Calculated properties

When the (010) surface of SrMgZn2F8 (Cmmm) (10.6 Å film) is calculated with HSEsol, the electron affinity χ is 2.56 eV. We ran PBEsol on the (10-11) surface of CaMg2P2O8 (P-3) (7.7 Å film) and found that its electron affinity χ is 2.15 eV.